Computed values

A (010)-oriented surface of cadmium telluride (CdTe) in Pbca (slab thickness = 9.2 Å) was studied in r2SCAN+rVV10, where its surface energy equals 0.26 J/m2.
Within r2SCAN+D3(BJ)-ATM+SOC, the (001) surface of TaRh2 in Cmcm (9.7 Å film) is found to have a surface energy of 2.93 J/m2.
The (10-11) surface of ZrGe2O6 in P-31m (12.4 Å film) was studied in LDA (remark: doubtful: it includes the strain energy of another functional's geometry), where its surface energy equals 1.39 J/m2.
The (101) surface of Sc2As in P4/nmm (13.9 Å film) was studied in HISS+SOC (remark: doubtful: it includes the strain energy of another functional's geometry), where its surface energy equals 1.63 J/m2.
The (110) surface of Zr2NbIn in P4/mmm (5.0 Å film) was studied in rMS-RPBEl (remark: doubtful: it includes the strain energy of another functional's geometry), where its surface energy equals 1.57 J/m2.
Within MS1, a (110)-oriented surface of Mg-Ru-Ga compound MgRuGa in I4mm (slab thickness = 11.2 Å) (remark: doubtful: it includes the strain energy of another functional's geometry) is found to have a surface energy of 1.62 J/m2.
Within HSE06, the (10-10) surface of Ru2RhAl3 in P-3m1 (18.2 Å film) (remark: doubtful: it includes the strain energy of another functional's geometry) is found to have a surface energy of 2.91 J/m2.
Within HSE06, the (001) surface of MoRu6 in C2/m (11.9 Å film) (remark: doubtful: it includes the strain energy of another functional's geometry) is found to have a surface energy of 3.01 J/m2.
A (100)-oriented surface of niobium tungsten boride (NbWB) in Cmcm (slab thickness = 9.7 Å) was studied in HSE06 (remark: doubtful: it includes the strain energy of another functional's geometry), where its surface energy equals 4.37 J/m2.
A (101̄0)-oriented surface of Fe-Co-Ga compound Fe₂Co₃Ga in P3̄m1 (slab thickness = 3.4 Å) was studied in PBEsol, where its surface energy equals 2.68 J/m2.
Within PET-OMAD-S (machine-learned potential), a (001)-oriented surface of IrPTe in P2₁3 (slab thickness = 12.0 Å) is found to have a surface energy of 1.19 J/m2.
Within LDA, a (100)-oriented surface of silver chloride (AgCl) in P4₂/mnm (slab thickness = 14.1 Å) is found to have a surface energy of -0.02 J/m2.
A (112̄0)-oriented surface of Mg₂STe in R3m (slab thickness = 6.4 Å) was studied in HISS+SOC (remark: doubtful: it includes the strain energy of another functional's geometry), where its surface energy equals 0.42 J/m2.
Within SOGGA, a (110)-oriented surface of Ti-Cu compound Ti₃Cu in P4/mmm (slab thickness = 8.1 Å) (remark: doubtful: it includes the strain energy of another functional's geometry) is found to have a surface energy of 2.12 J/m2.
The (100) surface of BaCu2GaS4 in I-42m (15.8 Å film) was studied in r2SCAN+D3(BJ)-ATM+SOC (remark: doubtful: it includes the strain energy of another functional's geometry), where its surface energy equals 0.51 J/m2.
A (010)-oriented surface of strontium calcium indium germanide (SrCa₂In₂Ge) in Cmcm (slab thickness = 11.7 Å) was studied in HISS (remark: doubtful: it includes the strain energy of another functional's geometry), where its surface energy equals 0.42 J/m2.
Within PBEsol, a (110)-oriented surface of nickel bismuth oxide (NiBiO₄) in I4₁md (slab thickness = 7.1 Å) (remark: doubtful) is found to have a surface energy of 0.67 J/m2.
Within WC, a (110)-oriented surface of N₂Si in Pa3̄ (slab thickness = 7.9 Å) (remark: doubtful: it includes the strain energy of another functional's geometry) is found to have a surface energy of 4.85 J/m2.
A (110)-oriented surface of Ti-Nb-Pd-Zn compound TiNbPdZn in P4mm (slab thickness = 5.9 Å) was studied in PET-OMAD-S (machine-learned potential), where its surface energy equals 1.84 J/m2.
A (100)-oriented surface of LaNNiSi in P4/nmm (slab thickness = 9.5 Å) was studied in SevenNet-l3i5 (machine-learned potential), where its surface energy equals 0.99 J/m2.
Within PBEsol, a (100)-oriented surface of barium cobalt germanide (BaCoGe) in P4/nmm (slab thickness = 14.0 Å) is found to have a surface energy of 0.83 J/m2.
Within HISS+SOC, the (100) surface of IrPt in P4/nmm (5.5 Å film) (remark: doubtful: it includes the strain energy of another functional's geometry) is found to have a surface energy of 2.46 J/m2.
The (110) surface of Zr5NiZn4 in P4/mmm (9.2 Å film) was studied in BEEF-vdW (remark: doubtful: it includes the strain energy of another functional's geometry), where its surface energy equals 1.68 J/m2.
A (010)-oriented surface of zirconium rhodium germanide (ZrRhGe) in Pnma (slab thickness = 6.0 Å) was studied in PBEsol (remark: doubtful: the cells may differ in a second way, such as a distortion that only some of them made, so their differences needn't come from the stated change), where its surface energy equals 2.20 J/m2.
A (112̄0)-oriented surface of La₃P₂S in P3̄m1 (slab thickness = 8.4 Å) was studied in WC (remark: doubtful: it includes the strain energy of another functional's geometry), where its surface energy equals 1.32 J/m2.
A (110)-oriented surface of yttrium niobium nitride (Y₄NbN₅) in I4 (slab thickness = 5.3 Å) was studied in PBEsol, where its surface energy equals 1.88 J/m2.
Within HSE06, the (11-20) surface of CdZn3S2Te2 in P3m1 (10.3 Å film) is found to have a surface energy of 0.22 J/m2.
A (101̄0)-oriented surface of Sc-Pt-Ni-Ga compound ScPtNiGa in P6₃mc (slab thickness = 10.8 Å) was studied in optPBE-vdW (remark: doubtful: it includes the strain energy of another functional's geometry), where its surface energy equals 1.87 J/m2.
The (001) surface of Bi2Te2Se in P21/m (11.9 Å film) was studied in PET-MAD-S 1.6 (machine-learned potential), where its surface energy equals 0.35 J/m2.
A (010)-oriented surface of molybdenum cobalt nickel silicide (MoCoNi₂Si₅) in Imm2 (slab thickness = 7.6 Å) was studied in LDA (remark: doubtful: it includes the strain energy of another functional's geometry), where its surface energy equals 2.01 J/m2.
Within LDA+U, a (100)-oriented surface of strontium titanium oxide (SrTiO₃) in P2₁/m (slab thickness = 16.1 Å) (remark: doubtful: it includes the strain energy of another functional's geometry) is found to have a surface energy of 1.11 J/m2.
Within PET-MAD-S 1.6 (machine-learned potential), a (101)-oriented surface of Ta-V-Mo compound Ta₄VMo in P4/mmm (slab thickness = 12.1 Å) is found to have a surface energy of 3.09 J/m2.